Formula  Symmetry  Case  Functional  Remark  Calculated energy band gap [eV]
ordered ScGa$_{0.5}$Al$_{0.5}$O$_{3}$  Cm  -3% uniaxial deformation along [010]  HSE06 hybrid DFT  doubtful: the k-points may have missed a band edge, or a crossing of bands  4.64
InAlPAs  Pmm2  -3% biaxial strain in the (001) plane  DFT (PBEsol)  -  0.81
ordered Hf$_{0.25}$Zr$_{0.5}$Ti$_{0.25}$O$_{2}$  I-42m  -  PBE0  -  5.87
ScIn$_{2}$Al$_{3}$N$_{6}$  P31m  -  HSE06 hybrid DFT  -  3.32